Calculated properties

Si3Ge5 (P-43m) was studied in PW91, where its maximum phonon frequency at Γ (simulation cell) equals 392.9 cm⁻¹ and its mixing energy relative to Ge and Si in the Fd-3m structure equals 27.03 meV/atom.
Within GGA-PBEsol, Al3GaN4 (#221) is found to have a maximum phonon frequency at Γ (simulation cell) of 674.3 cm⁻¹ and a ΔE_mix vs. Fm-3m AlN and Fm-3m GaN of 28.41 meV/atom.
Within LDA, a 2D form of Pb3GeS4 is found to have a maximum phonon frequency at Γ (simulation cell) of 326.8 cm⁻¹.
Au2HgSiTe4 (#121) was studied in LDA, where its maximum phonon frequency at Γ (simulation cell) equals 330.9 cm⁻¹.
SiC7 (#215) was studied in MEAM (force field), where its maximum phonon frequency at Γ (simulation cell) equals 1151 cm⁻¹ and its mixing energy relative to Si and C in the Fd-3m structure equals -4.256 meV/atom.
Within PET-OMat-S (machine-learned potential), Pb4Sn2SeSTe4 (#8) is found to have a maximum phonon frequency at Γ (simulation cell) of 160.7 cm⁻¹.
Within GFN1-xTB (tight binding), zincblende SiGe is found to have a maximum phonon frequency at Γ (simulation cell) of 331.7 cm⁻¹.
Within PET-OMAD-S (machine-learned potential), Al2InGaN4 (#8) is found to have a maximum phonon frequency at Γ (simulation cell) of 707.4 cm⁻¹ and a ΔE_mix vs. Cm In3GaN4 and Cm Al3GaN4 of 43.97 meV/atom.
zincblende BeS (#216) was studied in GGA-PBE, where its maximum phonon frequency at Γ (simulation cell) equals 649.4 cm⁻¹.
Sn3GeS6Se2 (#1) was studied in r²SCAN, where its maximum phonon frequency at Γ (simulation cell) equals 388.7 cm⁻¹ and its ΔE_mix vs. C2 Sn2S3Se and C2 Ge2S3Se equals -0.191 meV/atom.
Within LDA, Sn2Pb2SeS3 (P4/mmm) is found to have a maximum phonon frequency at Γ (simulation cell) of 134.3 cm⁻¹.
Within PET-MAD-S 1.6 (machine-learned potential), Ag4BrCl3 (#215) is found to have a maximum phonon frequency at Γ (simulation cell) of 189.7 cm⁻¹ and a ΔE_mix vs. F-43m AgBr and F-43m AgCl of 0.452 meV/atom.
CuAu-ordered InGaSb2 (P-4m2) was studied in GGA-PBEsol, where its maximum phonon frequency at Γ (simulation cell) equals 203.7 cm⁻¹ and its ΔE_mix vs. F-43m InSb and F-43m GaSb equals 13.60 meV/atom.
NaLiCO3 (#12) was studied in GGA-PBE, where its maximum phonon frequency at Γ (simulation cell) equals 1423 cm⁻¹.
YScAl3N5 (#44) was studied in PET-MAD-S 1.6 (machine-learned potential), where its maximum phonon frequency at Γ (simulation cell) equals 786.3 cm⁻¹.
Within MACE-MPA-0 (machine-learned potential), Sr2MgIn3Ag2 (#107) is found to have a maximum phonon frequency at Γ (simulation cell) of 181.2 cm⁻¹ and a ΔE_mix vs. P4/mmm SrMg2Ag and P4/mmm SrIn2Ag of -10.20 meV/atom.